Relaxed structures from a DFT study of interstitial H in amorphous In-Si-Zn oxide (In:Si:Zn = 3:1:2)

They can include metastable forms and reference structures, such as a clean host or a free molecule. Learned potentials proposed many of the starting structures, and made any amorphous part.

A periodic cell (HIn30O85Si10Zn20, charge -1), relaxed in HSE06:
146
Lattice="12.3342 0 0 0 12.3342 0 0 0 12.3342" pbc="T T T"
In 6.965 4.336 0.576
O 4.938 4 0.656
O 2.408 8.492 0.723
O 8.624 5.596 0.758
Zn 1.78 6.671 0.782
O 6.001 11.354 1.146
O 11.105 0.116 1.174
In 11.193 2.322 1.247
Zn 0.235 11.147 1.152
Zn 5.91 9.465 1.262
O 11.095 4.518 1.431
Zn 8.295 7.45 1.389
In 3.869 11.72 1.424
O 2.324 2.669 1.478
O 10.355 7.603 1.451
O 7.045 1.413 1.738
In 3.469 4.289 1.994
O 0.073 9.236 2.093
O 1.841 11.679 2.059
O 1.836 5.603 2.397
O 7.119 8.57 2.393
O 4.17 9.739 2.504
Zn 1.625 1.317 2.647
O 9.544 1.961 2.639
O 7.627 3.803 2.576
Zn 9.257 4.967 2.636
Si 11.242 8.214 2.656
Si 7.92 2.232 2.787
In 2.081 9.487 2.791
Zn 10.06 12.167 2.767
O 8.438 11.315 2.866
O 12.3 2.488 2.96
In 12.262 4.908 3.158
In 6.513 12.11 3.174
O 4.485 0.169 3.27
O 8.43 6.515 3.498
O 11.835 7.035 3.616
O 4.156 4.928 3.817
O 10.358 9.067 3.779
In 8.28 9.536 3.795
O 7.43 1.538 4.145
O 10.372 4.325 4.185
O 2.864 8.013 4.239
In 4.952 8.907 4.255
Zn 2.597 6.048 4.363
O 10.949 0.045 4.474
O 2.05 1.193 4.502
In 10.838 2.233 4.555
O 5.894 7.101 4.593
O 6.473 10.406 4.573
Si 7.483 6.847 4.742
O 1.589 10.632 4.651
O 0.931 4.711 4.961
In 3.389 12.019 4.982
Zn 0.499 12.282 5.133
In 5.423 4.691 5.384
O 8.223 8.133 5.471
In 10.933 8.067 5.588
In 1.837 2.963 5.692
O 7.48 5.509 5.727
O 4.112 10.177 5.792
O 0.001 1.91 5.923
O 3.945 3.047 5.853
O 5.077 0.586 6.002
Zn 7.858 1.541 6.021
In 9.43 4.752 6.018
In 2.263 9.085 5.973
Zn 10.001 11.623 6.025
O 9.491 2.63 6.203
O 6.41 2.92 6.337
O 0.551 7.916 6.337
O 8.169 12 6.343
O 2.663 5.623 6.423
Si 5.024 2.092 6.596
Zn 0.605 5.888 6.608
O 10.76 6.249 6.649
In 6.152 11.169 6.579
O 10.093 9.643 6.765
O 2.213 0 7.014
O 5.174 5.736 7.222
O 11.423 12.049 7.366
Si 3.618 6.129 7.606
O 3.402 7.743 7.6
In 8.205 9.008 7.552
O 6.177 9.314 7.564
O 1.616 2.895 7.789
In 0.275 1.327 7.904
O 1.724 9.884 7.856
O 8.956 4.659 8.124
O 4.723 2.079 8.176
Zn 9.448 2.752 8.192
H 6.49 11.85 8.24
Zn 0.772 8.209 8.339
Si 2.34 11.313 8.251
In 7.016 5.758 8.394
O 8.45 7.212 8.461
Zn 3.174 3.213 8.72
O 0.31 6.272 8.672
In 10.79 10.661 8.715
In 4.522 8.953 8.838
In 10.343 6.243 8.884
O 3.814 11.029 8.906
O 11.249 2.537 9.027
O 3.222 5.38 9.02
O 8.146 1.705 9.104
O 8.768 10.255 9.254
O 11.763 9.021 9.371
O 1.422 12.07 9.42
Zn 7.712 12.002 9.473
O 6.084 4.458 9.629
In 6.163 2.397 9.675
O 5.834 7.569 9.792
O 5.97 0.368 10.31
In 1.343 5.567 10.32
O 11.32 12.033 10.31
Si 11.534 3.293 10.441
O 10.813 4.749 10.424
O 3.062 8.474 10.363
O 3.821 2.996 10.494
Zn 4.244 11.898 10.634
O 10.107 7.3 10.717
O 0.765 3.54 10.783
Zn 8.937 8.925 10.809
Si 0.526 11.938 10.819
Zn 8.905 1.924 10.947
In 4.521 4.92 11.014
O 8.436 0.091 11.412
Si 6.136 7.572 11.377
In 11.816 8.711 11.416
O 10.679 2.458 11.586
O 7.224 2.717 11.611
O 0.679 10.543 11.649
O 0.986 0.839 11.729
O 2.739 5.527 11.839
In 2.576 2.156 11.863
O 6.088 6.062 11.901
O 0.246 6.797 11.852
O 7.46 8.326 11.892
Si 3.386 8.969 11.851
O 3.619 10.559 11.928
O 10.201 9.796 12.009
Zn 10.075 11.664 11.952
O 4.139 0.794 12.231
O 4.937 8.385 12.196
In 6.532 0.649 12.279
In 10.565 5.928 12.254

A periodic cell (HIn30O85Si10Zn20, charge -1), relaxed in r2SCAN:
146
Lattice="12.3342 0 0 0 12.3342 0 0 0 12.3342" pbc="T T T"
O 4.922 3.827 0.547
In 6.919 4.29 0.546
H 4.637 8.533 0.676
Zn 7.734 9.962 0.702
O 8.591 5.532 0.799
Zn 1.588 6.638 0.844
O 2.163 8.479 0.766
O 6.19 11.172 0.878
In 3.968 11.377 1.174
O 11.184 0.145 1.295
In 11.306 2.357 1.275
Zn 0.33 11.208 1.345
O 2.349 2.628 1.408
O 11.062 4.532 1.55
O 10.398 7.627 1.547
O 7.143 1.346 1.627
Zn 8.295 7.231 1.606
In 3.407 4.401 1.793
O 2.001 11.683 2.118
O 7.294 8.676 2.18
O 0.049 9.32 2.176
O 4.117 9.514 2.253
O 1.77 5.609 2.431
O 8.619 11.16 2.499
O 7.607 3.713 2.608
Zn 1.703 1.376 2.679
O 9.608 1.967 2.655
Zn 9.253 4.833 2.683
Si 7.956 2.138 2.751
Si 11.289 8.246 2.751
In 2.073 9.349 2.84
In 6.623 11.967 2.862
Zn 10.131 12.183 2.896
O 4.594 0.042 2.958
O 0.028 2.536 3.029
In 12.266 4.948 3.284
O 8.463 6.475 3.517
O 4.155 5.009 3.683
O 11.95 7.12 3.727
In 8.417 9.482 3.723
O 10.451 9.12 3.891
In 5.06 8.848 3.951
O 7.579 1.257 4.056
O 10.388 4.391 4.245
O 2.969 7.966 4.276
O 6.602 10.379 4.325
Zn 2.605 6.027 4.404
O 5.975 7.089 4.536
O 10.951 0.062 4.644
O 1.958 1.126 4.576
In 10.808 2.283 4.567
In 3.392 11.952 4.558
O 1.656 10.51 4.667
Si 7.559 6.848 4.794
O 1.022 4.883 5.061
Zn 0.525 12.095 5.144
In 5.384 4.82 5.312
O 8.275 8.172 5.455
O 4.241 10.22 5.504
O 3.887 3.098 5.721
In 11.179 8.216 5.716
O 4.925 0.586 5.835
In 1.817 3.045 5.797
O 7.548 5.572 5.818
Zn 7.824 1.622 5.947
O 6.367 2.949 5.908
O 12.194 2.402 6.011
In 9.525 4.846 6.1
In 2.533 9.033 6.108
O 9.405 2.696 6.211
In 6.074 11.185 6.231
Zn 9.825 11.775 6.168
Si 5.023 2.136 6.352
O 7.936 12.107 6.543
O 2.74 5.724 6.59
O 0.722 8.086 6.605
O 10.814 6.401 6.718
Zn 0.749 6.045 6.808
O 10.205 9.825 6.758
O 1.304 12.233 6.986
O 5.255 5.687 7.263
O 6.347 9.562 7.426
In 8.325 9.119 7.451
O 3.73 7.864 7.604
O 10.762 0.157 7.69
Si 3.757 6.231 7.737
In 0.011 1.485 7.84
O 1.715 2.69 7.883
O 5 2.112 7.954
O 2.219 9.967 8.024
Zn 9.428 2.82 8.209
O 8.989 4.778 8.173
Si 1.965 11.532 8.285
In 7.056 5.856 8.452
O 8.468 7.415 8.612
Zn 3.22 2.07 8.759
O 0.317 6.381 8.779
Zn 1.003 8.428 8.759
In 10.806 10.813 8.844
O 3.183 0.044 8.913
In 4.793 9.243 8.877
In 10.422 6.376 8.956
O 8.225 1.703 9.138
O 11.207 2.735 9.072
O 3.327 5.655 9.213
O 8.74 10.335 9.213
O 0.762 11.626 9.4
O 11.636 9.051 9.469
In 6.24 2.419 9.607
Zn 7.874 12.039 9.551
O 6.219 4.486 9.72
O 5.696 7.394 9.744
O 6.05 0.277 10.021
Zn 4.384 11.532 10.26
O 3.923 2.84 10.39
In 1.455 5.742 10.403
O 2.248 8.15 10.423
Si 11.532 3.441 10.497
O 10.686 4.83 10.492
Zn 8.709 8.795 10.522
O 11.046 12.103 10.624
O 0.742 3.721 10.845
In 4.491 4.857 10.908
O 9.978 7.339 10.855
Zn 8.986 1.909 11.002
Si 0.29 11.893 10.951
Si 5.949 7.557 11.328
O 8.394 0.116 11.503
O 1.068 0.769 11.639
O 10.723 2.531 11.64
O 7.245 2.681 11.58
O 7.136 8.576 11.647
In 11.466 8.744 11.595
Si 2.858 8.892 11.699
O 3.226 10.456 11.654
O 0.355 10.51 11.849
In 2.765 1.975 11.855
O 0.111 6.819 11.93
O 2.794 5.473 12.048
O 5.995 6.125 12.038
O 4.273 0.541 12.078
In 6.424 0.671 12.128
O 4.516 8.252 12.059
O 9.623 9.787 12.141
Zn 9.967 11.672 12.231
In 10.544 5.885 12.331

A periodic cell (HIn30O85Si10Zn20, charge -1), relaxed in HSE06:
146
Lattice="12.3342 0 0 0 12.3342 0 0 0 12.3342" pbc="T T T"
In 6.927 4.31 0.522
O 4.929 3.885 0.566
H 4.636 8.498 0.654
Zn 7.729 9.95 0.686
O 8.606 5.533 0.77
Zn 1.6 6.623 0.83
O 2.17 8.469 0.778
O 6.208 11.173 0.893
In 3.989 11.358 1.195
O 11.187 0.153 1.297
In 11.281 2.365 1.278
Zn 0.338 11.208 1.348
O 2.402 2.615 1.43
O 10.438 7.635 1.535
O 7.177 1.327 1.612
O 11.068 4.539 1.551
Zn 8.351 7.231 1.597
In 3.424 4.386 1.83
O 2.012 11.686 2.115
O 7.35 8.678 2.154
O 0.065 9.331 2.226
O 4.113 9.509 2.273
O 1.785 5.586 2.426
O 7.618 3.713 2.559
O 8.632 11.17 2.552
Zn 1.705 1.372 2.686
O 9.609 1.977 2.67
Si 7.957 2.144 2.732
Zn 9.265 4.829 2.672
Si 11.308 8.236 2.76
In 2.081 9.361 2.855
In 6.645 11.968 2.864
Zn 10.147 12.197 2.906
O 4.618 0.012 2.977
O 0.023 2.533 3.01
In 12.279 4.945 3.286
O 8.472 6.473 3.495
O 4.162 4.984 3.719
O 11.964 7.1 3.718
In 8.418 9.472 3.72
O 10.445 9.077 3.901
O 7.545 1.296 4.038
In 5.041 8.863 3.976
O 10.4 4.394 4.249
O 2.955 7.979 4.289
O 6.602 10.369 4.312
Zn 2.615 6.027 4.413
O 5.969 7.106 4.478
O 1.991 1.133 4.579
In 10.818 2.297 4.569
In 3.411 11.957 4.57
O 10.961 0.078 4.651
Si 7.54 6.847 4.749
O 1.685 10.535 4.674
O 1.03 4.861 5.067
Zn 0.544 12.13 5.162
In 5.387 4.794 5.337
O 8.248 8.156 5.44
O 4.25 10.223 5.514
O 7.518 5.549 5.741
In 11.171 8.207 5.723
In 1.82 3.031 5.809
O 3.884 3.085 5.756
O 4.929 0.578 5.865
Zn 7.83 1.634 5.923
O 6.354 2.939 5.949
O 12.216 2.347 5.992
In 9.49 4.863 6.079
In 2.524 9.048 6.107
O 9.409 2.717 6.201
In 6.097 11.185 6.208
Zn 9.841 11.765 6.173
Si 5.015 2.124 6.386
O 7.945 12.115 6.496
O 2.748 5.745 6.589
O 0.714 8.087 6.589
O 10.775 6.405 6.716
Zn 0.761 6.054 6.813
O 10.188 9.803 6.751
O 1.298 12.252 7.011
O 5.262 5.707 7.261
In 8.327 9.101 7.444
O 6.372 9.591 7.424
O 3.736 7.879 7.598
O 10.779 0.138 7.699
Si 3.762 6.249 7.736
In 12.329 1.494 7.845
O 1.696 2.689 7.887
O 4.981 2.105 7.984
O 2.197 9.975 8.005
O 8.944 4.795 8.145
Zn 9.399 2.844 8.2
Si 1.958 11.535 8.294
In 7.029 5.861 8.494
O 8.45 7.408 8.608
Zn 3.195 2.071 8.783
O 0.293 6.385 8.777
Zn 0.994 8.444 8.765
O 3.171 0.041 8.93
In 10.397 6.366 8.944
In 4.81 9.248 8.861
In 10.798 10.821 8.864
O 8.208 1.719 9.139
O 11.177 2.733 9.07
O 3.325 5.671 9.206
O 8.743 10.338 9.199
O 0.768 11.607 9.415
O 11.631 9.073 9.474
In 6.231 2.412 9.618
Zn 7.871 12.042 9.562
O 6.181 4.472 9.721
O 5.701 7.393 9.722
O 6.051 0.283 10.042
Zn 4.392 11.506 10.246
O 3.888 2.835 10.425
In 1.442 5.743 10.386
O 2.225 8.172 10.435
Si 11.494 3.453 10.487
O 10.621 4.822 10.476
Zn 8.711 8.794 10.515
O 11.063 12.107 10.629
O 0.691 3.762 10.824
O 9.986 7.337 10.838
In 4.467 4.847 10.917
Zn 8.966 1.919 11.003
Si 0.301 11.884 10.959
Si 5.944 7.56 11.304
O 8.402 0.12 11.501
O 1.089 0.756 11.64
O 10.708 2.546 11.647
O 7.222 2.684 11.584
O 7.114 8.594 11.612
In 11.464 8.736 11.58
Si 2.849 8.894 11.709
O 3.239 10.448 11.683
In 2.797 1.928 11.897
O 0.105 6.818 11.923
O 0.344 10.504 11.858
O 2.775 5.472 12.014
O 6.006 6.129 12.003
O 4.507 8.232 12.043
O 4.299 0.525 12.118
In 6.435 0.657 12.134
O 9.628 9.783 12.127
Zn 9.978 11.669 12.225
In 10.555 5.879 12.314

A periodic cell (HIn30O85Si10Zn20, charge -1), relaxed in r2SCAN:
146
Lattice="12.3342 0 0 0 12.3342 0 0 0 12.3342" pbc="T T T"
In 7.087 4.168 0.577
O 5.186 4.824 0.581
O 8.535 5.61 0.648
Zn 1.735 6.676 0.797
O 2.331 8.499 0.777
Zn 0.295 11.169 1.123
O 11.166 0.119 1.174
In 11.239 2.306 1.235
O 6.029 11.288 1.151
Zn 5.802 9.416 1.333
O 2.647 2.64 1.448
O 11.009 4.52 1.427
Zn 8.181 7.423 1.364
In 3.892 11.741 1.408
O 10.269 7.588 1.458
O 7.069 1.392 1.732
In 3.549 4.463 1.809
O 0.025 9.259 2.03
O 1.874 11.737 2.041
O 1.836 5.592 2.374
O 7.032 8.537 2.433
O 4.126 9.762 2.501
O 9.604 1.923 2.638
O 7.686 3.751 2.578
Zn 9.271 4.975 2.618
Si 11.218 8.214 2.618
Zn 1.758 1.405 2.659
Si 7.98 2.173 2.796
In 2.033 9.483 2.791
Zn 10.136 12.126 2.774
O 0.063 2.545 2.912
O 8.493 11.303 2.862
In 12.25 4.924 3.123
In 6.546 12.088 3.163
O 4.517 0.164 3.295
O 8.307 6.474 3.384
O 11.856 7.037 3.546
O 4.165 4.906 3.768
O 10.369 9.077 3.761
In 8.297 9.5 3.767
O 7.499 1.498 4.169
O 10.367 4.347 4.171
O 2.852 7.954 4.203
In 4.941 8.903 4.212
Zn 2.576 5.989 4.335
O 10.974 0.075 4.496
O 2.074 1.171 4.516
O 6.505 10.403 4.539
In 10.888 2.271 4.551
O 1.61 10.618 4.634
Si 7.475 6.811 4.713
O 5.881 7.148 4.747
O 0.906 4.709 4.924
In 3.442 11.983 5.027
Zn 0.532 12.293 5.181
In 5.417 4.606 5.368
O 8.315 8.045 5.434
In 10.858 8.122 5.621
In 1.885 2.991 5.709
O 7.461 5.447 5.651
O 3.994 2.913 5.794
O 4.143 10.053 5.84
O 0.037 1.97 5.935
In 2.237 9.04 5.939
In 9.429 4.789 6.031
O 5.182 0.475 6.117
Zn 7.911 1.659 6.053
Zn 9.993 11.7 6.052
O 9.561 2.693 6.239
O 0.514 7.912 6.317
O 6.425 2.891 6.381
O 2.599 5.449 6.43
Si 5.061 2.019 6.632
Zn 0.543 5.885 6.559
O 10.776 6.27 6.641
In 6.364 11.103 6.596
O 8.243 12.221 6.618
O 10.044 9.728 6.744
H 5.722 7.752 6.804
O 2.257 12.298 6.94
O 5.083 5.536 7.252
O 11.545 12.022 7.302
Si 3.545 5.992 7.602
O 3.243 7.605 7.608
In 8.034 9.137 7.562
O 6.015 8.002 7.695
O 1.68 2.849 7.831
In 0.255 1.36 7.923
O 1.758 9.853 7.86
O 8.925 4.771 8.139
O 4.716 2.057 8.207
Zn 9.413 2.869 8.228
Si 2.367 11.309 8.203
Zn 0.818 8.159 8.333
In 6.95 5.969 8.501
O 8.499 7.391 8.56
O 0.315 6.253 8.668
In 10.838 10.642 8.656
Zn 3.178 3.148 8.841
In 4.318 8.897 8.823
O 3.851 11.002 8.807
In 10.347 6.32 8.888
O 11.236 2.587 9.012
O 8.196 1.722 9.133
O 3.182 5.321 9.067
O 11.782 8.984 9.339
O 8.829 10.316 9.301
O 1.472 12.083 9.373
Zn 7.917 12.015 9.541
In 6.167 2.401 9.696
O 6.275 4.469 9.758
O 6.135 0.26 10.133
O 5.675 6.938 10.223
O 5.803 9.554 10.184
O 11.378 12.057 10.273
Si 11.552 3.322 10.433
O 10.826 4.775 10.432
In 1.334 5.567 10.357
O 2.95 8.367 10.436
O 3.997 3.084 10.572
Zn 4.593 11.512 10.573
O 0.792 3.529 10.773
O 10.13 7.341 10.753
Zn 8.944 8.936 10.815
Si 0.59 11.945 10.779
Zn 8.967 1.926 10.944
In 4.582 5.181 10.876
Si 6.03 8.244 11.115
In 11.84 8.721 11.405
O 8.535 0.107 11.478
O 10.714 2.46 11.577
O 7.219 2.588 11.63
O 0.717 10.548 11.616
O 1.071 0.837 11.708
In 2.736 2.054 11.814
O 2.761 5.489 11.907
O 0.243 6.785 11.868
O 7.436 8.279 11.89
Si 3.317 8.934 11.901
O 3.575 10.526 11.929
Zn 10.175 11.658 11.947
O 10.219 9.798 12.026
O 4.344 0.718 12.144
In 6.591 0.537 12.24
In 10.534 5.949 12.253
O 4.852 8.286 12.306

A periodic cell (HIn30O85Si10Zn20, charge -1), relaxed in HSE06:
146
Lattice="12.3342 0 0 0 12.3342 0 0 0 12.3342" pbc="T T T"
In 7.089 4.205 0.541
O 5.171 4.802 0.576
O 8.539 5.626 0.612
Zn 1.751 6.651 0.778
O 2.337 8.487 0.788
Zn 0.318 11.179 1.124
O 11.181 0.134 1.18
In 11.222 2.319 1.237
O 6.055 11.272 1.172
Zn 5.817 9.397 1.346
O 11.01 4.528 1.422
Zn 8.211 7.43 1.355
O 10.291 7.599 1.447
In 3.921 11.711 1.437
O 2.698 2.627 1.464
O 7.13 1.339 1.721
In 3.596 4.429 1.857
O 1.901 11.748 2.033
O 0.03 9.285 2.058
O 1.883 5.551 2.352
O 7.088 8.552 2.42
O 7.707 3.737 2.506
O 4.13 9.738 2.51
Zn 9.286 4.968 2.61
Si 11.252 8.193 2.613
Zn 1.767 1.404 2.663
O 9.62 1.929 2.66
Si 7.994 2.171 2.773
In 2.04 9.468 2.792
Zn 10.165 12.141 2.789
O 0.066 2.549 2.891
O 8.533 11.308 2.959
In 12.28 4.907 3.102
In 6.576 12.079 3.166
O 4.547 0.129 3.314
O 8.302 6.458 3.361
O 11.94 7 3.456
O 4.197 4.891 3.794
O 10.384 8.997 3.784
In 8.312 9.484 3.781
O 7.469 1.539 4.145
O 10.384 4.351 4.173
O 2.843 7.956 4.211
In 4.932 8.917 4.235
Zn 2.592 5.983 4.325
O 10.997 0.096 4.512
O 2.089 1.176 4.522
O 6.508 10.394 4.531
In 10.906 2.291 4.556
O 1.624 10.617 4.614
Si 7.466 6.808 4.681
O 5.887 7.172 4.715
O 0.916 4.685 4.912
In 3.451 11.98 5.03
Zn 0.555 12.301 5.18
In 5.423 4.582 5.394
O 8.317 8.025 5.42
O 7.446 5.433 5.598
In 1.882 2.978 5.726
In 10.815 8.142 5.67
O 3.983 2.904 5.826
O 4.126 10.05 5.833
O 0.037 1.972 5.941
In 2.218 9.048 5.924
Zn 7.912 1.684 6.014
In 9.41 4.804 6.01
O 5.178 0.466 6.143
Zn 9.995 11.719 6.061
O 9.557 2.718 6.229
O 0.486 7.924 6.295
O 6.409 2.883 6.386
O 2.588 5.463 6.42
Zn 0.529 5.895 6.528
O 10.752 6.275 6.633
In 6.399 11.111 6.568
O 8.235 12.248 6.583
Si 5.054 2.008 6.651
H 5.704 7.746 6.835
O 10.021 9.74 6.768
O 2.25 12.269 6.917
O 5.077 5.549 7.242
O 11.505 12.048 7.344
Si 3.535 5.99 7.594
O 3.227 7.597 7.62
In 8.01 9.151 7.591
O 5.986 7.999 7.723
O 1.674 2.81 7.836
O 1.758 9.84 7.84
In 0.208 1.383 7.934
O 8.887 4.793 8.11
O 4.724 2.056 8.225
Zn 9.376 2.892 8.219
Si 2.354 11.298 8.188
Zn 0.778 8.163 8.308
In 6.923 5.984 8.532
O 8.474 7.395 8.556
O 0.277 6.261 8.667
In 10.823 10.663 8.682
Zn 3.172 3.14 8.844
In 4.285 8.893 8.828
O 3.828 10.989 8.809
In 10.307 6.308 8.886
O 11.194 2.604 9.017
O 3.172 5.297 9.043
O 8.177 1.743 9.147
O 11.803 9.034 9.346
O 8.826 10.332 9.311
O 1.453 12.067 9.347
Zn 7.916 12.031 9.563
In 6.159 2.398 9.715
O 6.248 4.465 9.758
O 6.13 0.259 10.156
O 5.676 6.919 10.249
O 5.773 9.538 10.182
In 1.318 5.579 10.332
O 11.388 12.075 10.288
Si 11.502 3.349 10.432
O 10.726 4.773 10.431
O 2.957 8.379 10.453
O 3.979 3.067 10.585
Zn 4.609 11.469 10.571
O 10.143 7.353 10.731
O 0.726 3.589 10.756
Zn 8.95 8.944 10.829
Si 0.604 11.952 10.77
In 4.56 5.167 10.872
Zn 8.944 1.937 10.961
Si 6.017 8.238 11.117
In 11.846 8.729 11.391
O 8.537 0.113 11.488
O 10.697 2.474 11.588
O 7.194 2.594 11.644
O 0.722 10.563 11.616
O 1.117 0.849 11.669
O 2.751 5.518 11.842
In 2.799 2.007 11.855
O 0.236 6.798 11.859
O 7.426 8.294 11.875
Si 3.324 8.93 11.918
Zn 10.19 11.671 11.95
O 10.239 9.808 12.014
O 3.591 10.518 11.955
In 6.595 0.521 12.249
O 4.38 0.691 12.188
In 10.54 5.965 12.244
O 4.856 8.279 12.318
